Computed values

| Crystal | Space group | System | Theory | Remark | Result |
|---|---|---|---|---|---|
| In4Sb2S9 | P21/m | - | HSE06+D3 | - | calculated smallest valence-to-conduction band separation at the same k-point 2.25 eV; calculated band-gap energy (incl. SOC) 2.17 eV; density ρ 4.89 g/cm3; formation energy ΔEcp relative to the most competing phases 4 meV/atom |
| orthorhombic intermetallic CaCu5In | Pnma | - | DFT-r2SCAN | - | magnetic moment 0.00 μ_B/atom |
| Bi15FeV16O64 | I-4m2 | - | DFT-r2SCAN | - | density ρ 6.17 g/cm3; formation energy ΔEcp relative to the most competing phases 18 meV/atom; energy of cohesion 5.18 eV per atom |
| tetragonal CdBeSi2P4 | I-4 | - | DFT-HSE06 | - | calculated electronic band gap 2.04 eV |
| orthorhombic TeF4 | P212121 | Sb(Te) center | the study of a defect (r2SCAN+rVV10, along one configuration coordinate) | - | defect electron-phonon coupling strength (Huang-Rhys S) 39.1; width of the acceptor-related luminescence band at room temperature 0.86 eV |
| Bi7MoSb24S48 | Cm | - | DFT-HSE06 | - | calculated electronic band gap 1.31 eV |
| orthorhombic rubidium copper thorium telluride RbCuThTe3 | Cmcm | (010) surface plane, against: InP | HSE06, as a correction to r2SCAN+rVV10 | - | ionization energy (HSE06) 3.43 eV; electron affinity (EA) from the HSE06 hybrid functional 1.75 eV |
| SbAs3Te6 | P21/m | (001) surface | r2SCAN+rVV10 | - | specific surface energy 0.21 J/m2 |
| monoclinic intermetallic La3Pt4In7 | C2/m | (100) surface plane | DFT-r2SCAN | on (100), with the saddle 0.69 eV below the gas | r²SCAN barrier height Eb for dissociative chemisorption of gaseous H2O 0.00 eV |
| Ba2ZnO3 | Pnma | (013) surface | DFT-r2SCAN | - | ionization potential (IP) 3.58 eV |
| monoclinic N3SO2F | Cc | C(N) center | the study of a defect (r2SCAN+rVV10, against HSE06's band edges) | - | ΔEf of the defect at midgap under optimal growth conditions for its formation 1.72 eV |
| Ce2CuGe | Pmn21 | - | DFT-r2SCAN | - | magnetic moment 0.75 μ_B/atom |